First-principles data

At the r²SCAN+rVV10 level, the reaction Zr-O-H* + Zr(NMe2)4 → Zr-O-Zr(NMe2)3* + HNMe2 (next cycle's ligand exchange; following O-H* + ZrCl4 → O-ZrCl3* + HCl and then O-ZrCl3* + H2O → O-ZrCl2(OH)* + HCl and then O-ZrCl2(OH)* + H2O → O-ZrCl(OH)2* + HCl and then O-ZrCl(OH)2* + H2O → O-Zr(OH)3* + HCl; the grafted Zr is bonded to one O and one OH of the surface) on α-cristobalite SiO2(101) slab with 4.9 single Si–OH groups per square nanometer of surface (1.63 nm² supercell) shows a saddle-point distance R(H···N) of the bond formed in the reaction of 1.53 Å, a saddle-point distance R(Zr···O) of the bond formed in the reaction of 2.30 Å, a saddle-point distance R(O···H) of the bond broken in the reaction of 1.07 Å and a saddle-point distance R(Zr···N) of the bond broken in the reaction of 2.19 Å. According to r²SCAN+rVV10, the reaction N-H* + N-Sn(NMe2)3* → (N)2Sn(NMe2)2* + HNMe2 (later ligand exchange; following N-H* + Sn(NMe2)4 → N-Sn(NMe2)3* + HNMe2; the grafted Sn is bonded to one NH of the surface) on (0001) face of β-Si3N4 bearing 6.0 NH2 and 6.0 NH per 100 Å² (1.50 nm² supercell) has a saddle-point distance R(H···N) of the bond formed in the reaction of 1.37 Å, a saddle-point distance R(Sn···N) of the bond formed in the reaction of 2.37 Å, a saddle-point distance R(N···H) of the bond broken in the reaction of 1.22 Å, a saddle-point distance R(Sn···N) of the bond broken in the reaction of 2.30 Å and a lower limit of the transition-state imaginary vibrational frequency of 910 1/cm. According to r²SCAN+rVV10, the reaction O-H* + Ga(NMe2)3 → O-Ga(NMe2)2* + HNMe2 (first ligand exchange) on hydroxylated monoclinic HfO2(-111) surface with terminal and bridging OH densities of 2.3 and 2.3 nm⁻², respectively (1.31 nm² surface cell) (remark: the reference surface relaxed to a lower form; the surface rearranged as it relaxed) has a TS distance between the H and N atoms that become bonded of 1.42 Å, a TS distance between the Ga and O atoms that become bonded of 2.15 Å, a R(O-H) in the transition-state geometry, bond broken of 1.14 Å, a R(Ga-N) in the transition-state geometry, bond broken of 2.05 Å and a lower limit of the transition-state imaginary frequency of 895 1/cm. According to r²SCAN+rVV10, the reaction NMe2* + H* → HNMe2 (ligand's removal by adsorbed hydrogen; following HNMe2 → NMe2* + H*) on bare Cu(111) (0.88 nm² cell) has a TS distance between the H and N atoms that become bonded of 1.77 Å, a TS bond length r(H–Cu), shortest of 3 bonds broken in the reaction of 1.73 Å, a length of the longest of 3 scissile H–Cu bonds in the TS geometry of 3.48 Å, a R(N-Cu) in the transition-state geometry, shorter of the two bonds broken of 1.96 Å, a TS bond length of the longer of the two N–Cu bonds that are cleaved of 2.81 Å and a lower limit of the transition-state imaginary frequency of 993 1/cm. At the r²SCAN+rVV10 level, the reaction O-H* + HfCp(NMe2)3 → O-Hf(C5H5)(NMe2)2* + HNMe2 (first ligand exchange) on amorphous InGaZnO4 with 6.9 OH per nm² (1.16 nm² cell) (remark: one patch of a glass that a learned potential made) shows a saddle-point distance R(H···N) of the bond formed in the reaction of 1.44 Å, a saddle-point distance R(Hf···O) of the bond formed in the reaction of 2.15 Å, a saddle-point distance R(O···H) of the bond broken in the reaction of 1.11 Å, a saddle-point distance R(Hf···N) of the bond broken in the reaction of 2.32 Å and a lower limit of the transition-state imaginary vibrational frequency of 252 1/cm. At the r²SCAN+rVV10 level, the reaction O-H* + O-Ta(NMe2)4* → (O)2Ta(NMe2)3* + HNMe2 (later ligand exchange; following O-H* + Ta(NMe2)5 → O-Ta(NMe2)4* + HNMe2; the grafted Ta is bonded to one O of the surface) on hydroxylated α-Al2O3(0001), with 15.3 bridging OH per nm² (1.37 nm² cell) shows a saddle-point distance R(H···N) of the bond formed in the reaction of 1.20 Å, a saddle-point distance R(Ta···O) of the bond formed in the reaction of 2.56 Å, a saddle-point distance R(O···H) of the bond broken in the reaction of 1.33 Å, a saddle-point distance R(Ta···N) of the bond broken in the reaction of 2.32 Å and a lower limit of the transition-state imaginary vibrational frequency of 530 1/cm.